tetragonal MoTc2Si in P4/mmm, #123 / PBEsol / ΔE_f -0.25 eV atom⁻¹
TiGe2O6 in Pnnm / r2SCAN / static ε_r 39.8
ScHf4Ir3Pt2Sn2Bi2Te in Imm2 / HSE06 / theoretical min. direct gap 0.52 eV
tetragonal Ag2MgF8 in P4/mcc, #124 / r2SCAN / theoretical density 4.44 g/cm3 / E_hull (compound itself excluded from the hull) 25 meV per atom / E_coh per atom 3.19 eV atom⁻¹
CaDy14ZrSe6S18 in C2 / r2SCAN / ΔE_f -2.28 eV atom⁻¹
trigonal YGeAsO6 in P312, #149 / r2SCAN, from the elastic constants / longitudinal sound velocity v_l (polycrystalline average) 7.48 km s⁻¹ / polycrystalline transverse sound velocity 4.10 km s⁻¹ / elastic Debye temperature 600 K
tetragonal DyCuZnGa2 in I4mm, #107 / PBEsol (remark: 4f moments left out) / magnetization M 0.00 Bohr magnetons per atom
orthorhombic MoRuGa2Si2 in F222, #22 / r2SCAN / magnetization M 0.00 Bohr magnetons per atom
Ta5W4B2 in P4/mbm / r2SCAN / theoretical density 16.86 g/cm3 / E_hull (compound itself excluded from the hull) 178 meV per atom / E_coh per atom 7.86 eV atom⁻¹ / N(E_F) 0.41 per eV per atom
cubic ScTaOs2 in Fm-3m, #225 / Meep, on r2SCAN / wire grid polarizer contrast ratio at 365 nm 44.7 dB / 365 nm transmittance as a wire-grid polarizer 62 %
BaIn2P2 in P63/mmc, start: r²SCAN, carriers: holes / G0W0 from r2SCAN, with spin-orbit coupling where it matters, averaged at 300 K, over all directions / G₀W₀ mean hole effective mass m_h* 0.17 m_e
trigonal Ti3S4 in P-3m1, #164 / rev-vdW-DF2 / average volume per atom 16.4 Å3/atom
tetragonal V2FeB2 in P4/mbm, #127, (110) slab / r2SCAN / γ_surf 3.80 J/m2
orthorhombic ScNiZn in Cmcm, #63, (021) slab, spin polarisation off / r2SCAN / γ_surf 1.63 J/m2
rhombohedral ZnBeSiO4 in R3, #146, (21-31) slab / r2SCAN / γ_surf 1.28 J/m2
orthorhombic RuAsP in Pmn2_1, #31, temperature: 300 / r2SCAN / κ_L along the highest-κ direction at room temperature (r2SCAN, BTE) 33.46 W/(m K) / isotopically pure average lattice thermal conductivity at room temperature (r2SCAN, BTE) 34.21 W/(m K) / four-phonon scattering fraction for heat-carrying modes at room temperature from the Boltzmann transport equation with r2SCAN 2.0 % / cutoff MFP giving half of the total lattice thermal conductivity at room temperature by the BTE with the r2SCAN meta-GGA 80.1 nm / κ_lat along the a axis at room temperature from the phonon Boltzmann equation in r2SCAN 33.46 W/(m K) / r2SCAN lattice thermal conductivity κ_L in the b direction at room temperature from the phonon Boltzmann equation 30.84 W/(m K)